Computed values

compound	space group	case	method	remark	result	experimental value
orthorhombic Li₂Al	Cmmm	-	PBEsol	without LO-TO splitting	highest optical phonon frequency at Γ 392 cm⁻¹	-
rutile VO2	P42/mnm	-	MS2	-	magnetic moment per atom 0.3 μ_B/atom	-
La3InS	Pm-3m	-	WC	-	computed energy band gap 0.0 eV	-
trigonal Ga₅AlPN₅	P3m1	-	PET-OMat-S (machine-learned potential)	-	shear modulus (VRH average) 83.28 GPa; Young's modulus (Voigt–Reuss–Hill average) 208.8 GPa; elastic stiffness constant C11 249.0 GPa; elastic stiffness constant C12 85.90 GPa; elastic stiffness constant C13 75.67 GPa; elastic stiffness constant C33 301.9 GPa	-
Cu3Al2GaS6	C2/m	-	LDA+U	-	cell volume per atom 18 Å³ per atom	-
AuAgF6	R-3	-	PBEsol	-	shear modulus (VRH average) 7.63 GPa; Young's modulus (Voigt–Reuss–Hill average) 19.50 GPa; elastic stiffness constant C11 23.87 GPa; elastic stiffness constant C12 2.98 GPa; elastic stiffness constant C13 14.65 GPa; elastic stiffness constant C33 31.26 GPa	-
monoclinic LiTeO₃F	C2/m	-	r2SCAN+D3(BJ)	-	cell volume per atom 14 Å³ per atom	-
In3AlPSb3	Amm2	-	HSE06	-	lowest ω_opt(Γ) (< 0 if imaginary) 39.00 cm⁻¹	-
monoclinic Au₃SiF₇	Cm	cell parameters taken from Ag₃SiF₇	r2SCAN	-	N(E) within ~0.4 eV of EF 0.191 states/eV per atom	-
trigonal BeZn₂Te₃	P3m1	under 1 GPa	r2SCAN+D4	-	cell volume per atom 26 Å³ per atom	-
cubic CuLi	Pm3̄m	-	r2SCAN	-	volumetric mass density 4.750 g/cm³; average nearest-neighbour interatomic distance 2.520 Å; cell length a 2.910 Å; average distance from the Cu site to its 8 nearest neighbors 2.520 Å	-
rhombohedral SrSi₂	R3̄m	-	PET-OMat-S (machine-learned potential)	-	B0 53 GPa	SrSi2 (SrSi2 type, P4332): bulk modulus 50.3 GPa
rhombohedral PbZn₃STe₃	R3m	-	MACE-MPA-0 (machine-learned potential)	-	formation energy from the elements -0.4 eV/atom	-
monoclinic LaLuTa₂O₈	C2	-	LDA	doubtful	electron effective mass m* 1.29 m_0	-
tetragonal In₅GaS₈	I4̄	-	PBEsol	without LO-TO splitting	highest optical phonon frequency at Γ 316 cm⁻¹	-
tetragonal Ca₂OTe	P4/nmm	-	PBEsol	-	εs 14	-